First-principles data

As₂H₄NO₇Sc (No. 14), fluorine substitutional on oxygen, Wyckoff 4e, x = 0.15, y = 0.6, z = 0.02 | r2SCAN with HSE06 band edges (remark: The perfect crystal gains by a distortion that a defect or a carrier set off in another calculation, so it is probably unstable at 0 K, and these numbers are for the undistorted form) | (−/+) charge transition level above the VBM 3.02 eV | (−/+) charge transition level below the CBM 2.88 eV
MgSe₈Zn₇ (No. 216), lanthanum substitutional on magnesium | DD-RSH-CAM | (0/+) charge transition level above the VBM 3.14 eV | (0/+) charge transition level below the CBM 0.02 eV
Al₂Mg₂S₅ (No. 164), nickel substitutional on magnesium | HSE06 hybrid DFT | (0/+) charge transition level above the VBM 0.20 eV | (0/+) charge transition level below the CBM 2.74 eV
Ga₄SSe₃ (No. 186), selenium vacancy defect, 2a (0, 0, 0.36) | HSE06 hybrid DFT | (−/0) charge transition level above the VBM 1.41 eV | (−/0) charge transition level below the CBM 0.57 eV | (2−/−) charge transition level above the VBM 1.71 eV | (2−/−) charge transition level below the CBM 0.27 eV
MgHgZn2Se4 (I-42m), Zn vacancy | HSE06 hybrid DFT (remark: further charges may be stable) | (0/2+) charge transition level above the VBM 0.42 eV | (0/2+) charge transition level below the CBM 1.56 eV | (2−/0) charge transition level above the VBM 0.81 eV | (2−/0) charge transition level below the CBM 1.17 eV
beta-gallium oxide, defect pair of a tin substitutional on gallium and the hydrogen interstitial | PBE0 | (0/2+) charge transition level above the VBM 4.35 eV
Al₂B₂CaO₇ (No. 167), hydrogen interstitial | r2SCAN with HSE06 band edges | (−/+) charge transition level above the VBM 4.02 eV | (−/+) charge transition level below the CBM 2.56 eV
HfO2 (Pca21), Ta on Hf's site | r2SCAN with HSE06 band edges (remark: further charges may be stable) | (0/+) charge transition level above the VBM 4.60 eV | (−/0) charge transition level above the VBM 4.93 eV | (−/0) charge transition level below the CBM 1.15 eV | (3−/−) charge transition level above the VBM 5.20 eV | (3−/−) charge transition level below the CBM 0.88 eV
kesterite CZTSe, antimony substitutional on tin | r2SCAN with HSE06 band edges | (0/+) charge transition level above the VBM 0.49 eV | (0/+) charge transition level below the CBM 0.28 eV
α-Al2O3 (R-3c), C on Al's site next to a vacancy of Al | HSE06 hybrid DFT (remark: C_Al–v_Al(-4) may not be converged; C_Al–v_Al(-5) may not be converged) | (5−/4−) charge transition level above the VBM 6.95 eV | (5−/4−) charge transition level below the CBM 1.16 eV
AgInS₄Zn₂ (No. 121), strontium substitutional on silver | r2SCAN with HSE06 band edges | (0/+) charge transition level above the VBM 2.15 eV | (0/+) charge transition level below the CBM 0.03 eV
ZrSiO4 (I41/amd), P on Si's site next to P on Si's site | HSE06 hybrid DFT | (0/2+) charge transition level above the VBM 5.36 eV | (0/2+) charge transition level below the CBM 1.09 eV | (2−/0) charge transition level above the VBM 5.82 eV | (2−/0) charge transition level below the CBM 0.64 eV
Cu8SiSe6 (Pmn21), Cu vacancy, site 2a at 0 0.09 0 | HSE06 hybrid DFT (remark: By its imaginary polar vibration the perfect crystal would distort at 0 K, and these numbers are for the undistorted form) | (−/0) charge transition level above the VBM 0.03 eV | (−/0) charge transition level below the CBM 1.26 eV
3C-SiC (F-43m), Cu on Si's site | HSE06 hybrid DFT | (−/0) charge transition level above the VBM 1.42 eV | (−/0) charge transition level below the CBM 0.81 eV | (2−/−) charge transition level above the VBM 1.98 eV | (2−/−) charge transition level below the CBM 0.25 eV
AlInSb₂ (No. 160), antimony interstitial | HSE06 hybrid DFT | (0/+) charge transition level above the VBM 0.46 eV | (0/+) charge transition level below the CBM 0.70 eV | (−/0) charge transition level above the VBM 0.64 eV | (−/0) charge transition level below the CBM 0.52 eV
HfS₃Sn (No. 62), sulfur vacancy defect, Wyckoff position 4c at (0.27, 0.25, 0.22) | DD-RSH-CAM (remark: further charges may be stable) | (+/2+) charge transition level above the VBM 0.89 eV | (+/2+) charge transition level below the CBM 0.93 eV | (0/+) charge transition level above the VBM 1.13 eV | (0/+) charge transition level below the CBM 0.69 eV
NOS₂Y₃ (No. 12), yttrium vacancy defect, crystallographic site 4i, (x, y, z) = (0.2, 0, 0.67) | HSE06 hybrid DFT | (2+/3+) charge transition level above the VBM 0.52 eV | (2+/3+) charge transition level below the CBM 2.71 eV | (+/2+) charge transition level above the VBM 0.75 eV | (+/2+) charge transition level below the CBM 2.49 eV | (0/+) charge transition level above the VBM 1.44 eV | (0/+) charge transition level below the CBM 1.80 eV
HT-clinoenstatite magnesium metasilicate, magnesium vacancy defect, Wyckoff 4e, x = 0, y = 0.74, z = 0.25 | HSE06 hybrid DFT | (2−/−) charge transition level above the VBM 1.78 eV | (2−/−) charge transition level below the CBM 4.81 eV
Be₂SSe (No. 122), nitrogen substitutional on selenium | r2SCAN with HSE06 band edges | (−/0) charge transition level above the VBM 0.14 eV | (−/0) charge transition level below the CBM 3.56 eV
scheelite zirconium germanate, antimony substitutional on germanium | r2SCAN with HSE06 band edges (remark: further charges may be stable) | (−/+) charge transition level above the VBM 4.17 eV | (−/+) charge transition level below the CBM 1.61 eV
InLa₃O₆ (No. 36), lanthanum interstitial | DD-RSH-CAM | (+/3+) charge transition level above the VBM 3.91 eV | (+/3+) charge transition level below the CBM 1.53 eV
MgPdPt2O6 (Cmmm), O vacancy, site 8p at 0.21 0.37 0 | r2SCAN with HSE06 band edges (remark: further charges may be stable) | (−/0) charge transition level above the VBM 1.35 eV | (−/0) charge transition level below the CBM 0.82 eV
C18H32CdN6O8 (C2), Cl on O's site, site 4c at 0.07 0.29 0.31 | r2SCAN+rVV10 with HSE06 band edges | (0/+) charge transition level above the VBM 3.06 eV | (0/+) charge transition level below the CBM 3.22 eV | (−/0) charge transition level above the VBM 4.42 eV | (−/0) charge transition level below the CBM 1.86 eV
Mg2GaPN4 (Pmn21), Ga vacancy | HSE06 hybrid DFT | (2+/3+) charge transition level above the VBM 0.29 eV | (2+/3+) charge transition level below the CBM 3.76 eV | (2−/−) charge transition level above the VBM 1.47 eV | (2−/−) charge transition level below the CBM 2.58 eV | (3−/2−) charge transition level above the VBM 2.20 eV | (3−/2−) charge transition level below the CBM 1.85 eV